DFT results

| Compound | Symmetry | Case | Theory | Remark | Substitution energy [eV] |
|---|---|---|---|---|---|
| ZrTi2Nb2N5 | I4mm, No. 107 | O incorporated on the N sublattice (next to 5 Ti and 1 Zr), 1 out of 25 | GGA-PBEsol | doubtful | -1.43 |
| HfSn3SSe7 | P3m1, No. 156 | Sb incorporated on the Se sublattice (site 4 of 7), 1 out of 21 | r2SCAN+D3(BJ) | - | 1.88 |
| RhPd2Cu5 | Fmmm, No. 69 | Zn incorporated on the Rh sublattice, 1 out of 4 | r²SCAN | - | -1.01 |
| TaAl2 | Pnma, No. 62 | Mn incorporated on the Ta sublattice, 1 out of 8 | SevenNet-0 (machine-learned potential) | - | 0.50 |
| AlB2-type ZrB2 | - | S incorporated on the B sublattice, 1 out of 16 | GGA-PBEsol | - | 3.70 |
| NiAs-type AlAs | - | Se incorporated on the Al sublattice, 1 out of 18 | GGA-PBEsol | doubtful | 1.56 |
| Au2Ag3 | I4/mmm, No. 139 | Zn incorporated on the Ag sublattice (next to 4 Ag and 8 Au), 1 out of 15 | PET-OMat-S (machine-learned potential) | - | -0.28 |
| BaZnSn2 | C2/c, No. 15 | Au incorporated on the Zn sublattice, 1 out of 8 | PET-OMat-S (machine-learned potential) | - | -0.67 |